{"formula": "monoclinic ordered Cd0.6Zn0.4Se0.2S0.6Te0.2", "sg": "Cm, No. 8", "xc": "DFT-PBEsol", "electron band mass [m₀]": 0.09}
{"formula": "CdY2PbO6", "sg": "R3", "xc": "DFT-r2SCAN", "electron band mass [m₀]": 0.46}
{"formula": "tetragonal In3Ga2Al2P7", "sg": "I-4m2, No. 119", "xc": "DFT (LDA)", "electron band mass [m₀]": 0.30}
{"formula": "BaMgBiBr", "sg": "R-3m", "xc": "DFT-r2SCAN", "electron band mass [m₀]": 0.22}
{"formula": "Cs2Se2O5", "sg": "P1", "xc": "DFT-PBEsol", "remark": "doubtful", "electron band mass [m₀]": 5.09}
{"formula": "rhombohedral CaMgZnWO6", "sg": "R3, No. 146", "xc": "r²SCAN+D3(BJ)", "electron band mass [m₀]": 2.03}
{"formula": "trigonal SrBe2P2", "sg": "P-3m1, No. 164", "xc": "BEEF-vdW", "remark": "doubtful", "electron band mass [m₀]": 0.43}
{"formula": "CaB2SiS6", "sg": "P1", "xc": "r²SCAN+D4", "electron band mass [m₀]": 0.49}
{"formula": "rhombohedral Rb3YCl6", "sg": "R-3, No. 148", "xc": "DFT-PBEsol", "electron band mass [m₀]": 0.50}
{"formula": "Pt2Si2SO5", "sg": "Cm", "xc": "r²SCAN+rVV10", "electron band mass [m₀]": 1.07}
{"formula": "tetragonal KZn2AlS4", "sg": "I-42m, No. 121", "xc": "TM", "electron band mass [m₀]": 0.22}
{"formula": "InGa4Sb2P3", "sg": "Cm", "xc": "DFT-PBEsol", "electron band mass [m₀]": 0.05}
{"formula": "monoclinic Sr2SbSnP", "sg": "P21/m, No. 11", "xc": "DFT-r2SCAN", "electron band mass [m₀]": 0.20}
{"formula": "monoclinic MgCdHgSe3", "sg": "Cm, No. 8", "xc": "DFT (LDA)", "electron band mass [m₀]": 0.05}
{"formula": "cubic AgCdIrH6", "sg": "F-43m, No. 216", "xc": "revTPSS", "electron band mass [m₀]": 0.58}
{"formula": "rhombohedral C2BiSbO6", "sg": "R3m, No. 160", "xc": "r²SCAN+D3(BJ)", "electron band mass [m₀]": 0.40}
{"formula": "rhombohedral Na2HfSeO6", "sg": "R-3, No. 148", "xc": "HISS+SOC", "electron band mass [m₀]": 0.48}
{"formula": "monoclinic Au2SiS3", "sg": "Cc, No. 9", "xc": "PBEsol+D3(BJ)", "electron band mass [m₀]": 0.39}
{"formula": "tetragonal ordered Rb0.5Na0.5LiSe", "sg": "P4mm, No. 99", "xc": "DFT-r2SCAN", "electron band mass [m₀]": 0.31}
{"formula": "Mg2PbSnSe4", "sg": "P2/m", "xc": "DFT-HSE06", "remark": "doubtful", "electron band mass [m₀]": 0.23}
{"formula": "orthorhombic Rb2NbSeBr3F2", "sg": "Fmm2, No. 42", "xc": "r²SCAN+D3(BJ)-ATM", "electron band mass [m₀]": 1.92}
{"formula": "tetragonal ordered Mg0.25Cd0.5Zn0.25Se", "sg": "P-42m, No. 111", "xc": "DFT-HSE06", "electron band mass [m₀]": 0.14}
{"formula": "rhombohedral CaAs2S4", "sg": "R-3m, No. 166", "xc": "r²SCAN+D3(BJ)", "electron band mass [m₀]": 0.29}
{"formula": "rhombohedral In3Al4As7", "sg": "R3m, No. 160", "xc": "SOGGA11", "electron band mass [m₀]": 0.30}